{"formula": "CdCuAl4O8", "sg": "F-43m, no. 216", "xc": "DFT-PBEsol", "ΔH_f [eV per atom]": -2.37}
{"formula": "NaSnS2", "sg": "R-3m, no. 166", "xc": "SevenNet-l3i5 (machine-learned potential)", "ΔH_f [eV per atom]": -0.69}
{"formula": "ordered InSb0.5As0.5", "sg": "P-4m2, no. 115", "xc": "SevenNet-l3i5 (machine-learned potential)", "ΔH_f [eV per atom]": -0.16}
{"formula": "Ta2V3CN4", "sg": "I4/mmm, no. 139", "xc": "DFT-PBEsol", "ΔH_f [eV per atom]": -1.00}
{"formula": "Mg6SiGe2", "sg": "Immm, no. 71", "xc": "DFT-PBEsol", "ΔH_f [eV per atom]": -0.24}
{"formula": "Cd2Hg2MgZnTe6", "sg": "C2, no. 5", "xc": "DFT-PBEsol", "remark": "doubtful: it relaxed to a cell whose proportions differ from the given one's by over 8%", "ΔH_f [eV per atom]": -0.37}
{"formula": "CoAgCuIn", "sg": "P3m1, no. 156", "xc": "DFT-PBEsol", "ΔH_f [eV per atom]": 0.19}
{"formula": "ferroelectric orthorhombic hafnium oxide", "xc": "DFT-PBE", "remark": "doubtful: it includes the strain energy of another functional's geometry", "ΔH_f [eV per atom]": -3.42, "experiment": "HfO2 (phase not stated): formation enthalpy -273.6 kcal/mol (298.15 K, combustion calorimetry)"}
{"formula": "InBi", "sg": "F-43m", "xc": "PET-MAD-S 1.6 (machine-learned potential)", "ΔH_f [eV per atom]": -0.10}
{"formula": "YbZrSi2", "sg": "Amm2, no. 38", "xc": "DFT-PBE", "remark": "doubtful", "ΔH_f [eV per atom]": -0.61}
{"formula": "Cu4Zn", "sg": "I4/m, no. 87", "xc": "DFT-PBE", "ΔH_f [eV per atom]": -0.05}
{"formula": "antimony telluride", "case": "two-dimensional (2D) nanosheet", "xc": "PET-OMat-S+D3(BJ) (machine-learned potential)", "ΔH_f [eV per atom]": 0.03}
{"formula": "Se7S", "sg": "I4/mmm", "xc": "PET-OMat-S (machine-learned potential)", "ΔH_f [eV per atom]": 0.25}
{"formula": "chalcopyrite AgGaS2", "sg": "I-42d", "xc": "PBEsol+D3", "ΔH_f [eV per atom]": -0.60, "experiment": "formation enthalpy -302.8 kJ/mol (298 K, EMF)"}
{"formula": "ordered Hg0.25Zn0.75S", "sg": "Cm, no. 8", "xc": "PBEsol+D3(BJ)", "remark": "doubtful: it includes the strain energy of another functional's geometry", "ΔH_f [eV per atom]": -0.68}
{"formula": "In3NAs2", "sg": "P3m1, no. 156", "xc": "MACE-MPA-0 (machine-learned potential)", "ΔH_f [eV per atom]": 0.03}
{"formula": "OsFeNi2B4", "sg": "Pm", "xc": "MS2", "remark": "doubtful: it includes the strain energy of another functional's geometry", "ΔH_f [eV per atom]": -0.12}
{"formula": "Sc2InAl3Mg3O12", "sg": "Cm, no. 8", "xc": "SevenNet-0 (machine-learned potential)", "ΔH_f [eV per atom]": -2.89}
{"formula": "Ti3MoSi4", "sg": "Pm, no. 6", "xc": "DFT-PBEsol", "ΔH_f [eV per atom]": -0.72}
{"formula": "TeSe5", "sg": "C2, no. 5", "xc": "PET-OMat-S+D3(BJ) (machine-learned potential)", "ΔH_f [eV per atom]": -0.01}
{"formula": "Hg2Zn3TeS2Se2", "sg": "Pm, no. 6", "xc": "DFT-PBE", "ΔH_f [eV per atom]": -0.42}
{"formula": "GeSiO4", "sg": "P21", "xc": "DFT (LDA)", "remark": "doubtful: it includes the strain energy of another functional's geometry", "ΔH_f [eV per atom]": -2.41}
{"formula": "VPtNi", "sg": "Pmmm, no. 47", "xc": "DFT-PBEsol", "ΔH_f [eV per atom]": -0.45}
{"formula": "Zn2ScInAl2O8", "sg": "C2/m, no. 12", "xc": "DFT-PBEsol", "ΔH_f [eV per atom]": -2.42}
{"formula": "CuAu-type NaBi", "xc": "MACE-MPA-0 (machine-learned potential)", "ΔH_f [eV per atom]": -0.32, "experiment": "formation enthalpy -15.6 kcal/mol (298 K)"}
{"formula": "Pt3TeSe5", "sg": "P3m1", "xc": "DFT-PBEsol", "remark": "doubtful: it includes the strain energy of another functional's geometry", "ΔH_f [eV per atom]": -0.39}
{"formula": "V2CN", "sg": "P4/mmm, no. 123", "xc": "DFT-PBEsol", "remark": "doubtful: it includes the strain energy of another functional's geometry", "ΔH_f [eV per atom]": -0.86}
{"formula": "Li2ZrN2", "sg": "P-3m1", "xc": "revPBE", "remark": "doubtful: it includes the strain energy of another functional's geometry", "ΔH_f [eV per atom]": -1.03}
{"formula": "Se3S", "sg": "Im-3m, no. 229", "xc": "PET-OMat-S (machine-learned potential)", "ΔH_f [eV per atom]": 0.30}
{"formula": "TaW2ZrSe6S2", "sg": "Pm", "xc": "MACE-MPA-0 (machine-learned potential)", "remark": "doubtful: it includes the strain energy of another functional's geometry", "ΔH_f [eV per atom]": -0.80}
{"formula": "γ-SnF2", "sg": "P41212", "xc": "DFT (LDA)", "remark": "doubtful: it includes the strain energy of another functional's geometry", "ΔH_f [eV per atom]": -2.40, "experiment": "SnF2 (monoclinic, C2/c): formation enthalpy -649 kJ/mol"}
{"formula": "Zn4Sn4SbP7", "sg": "P1, no. 1", "xc": "DFT-r2SCAN", "ΔH_f [eV per atom]": -0.22}